Computed values

- MnFePtNi (space group Imm2), Au substituting for Ni, 1 in 8: DFT-r2SCAN density of states within about 0.4 eV of the Fermi energy 0.874 states/eV per atom, spin polarization near the Fermi level -6.30 %, total spin magnetic moment of the cell 1.825 μ_B, maximum atom-resolved spin moment 3.747 μ_B
- SrRhPdP2 (strontium rhodium palladium phosphide) (space group I-4m2): DFT-PBEsol density of states within about 0.4 eV of the Fermi energy 0.597 states/eV per atom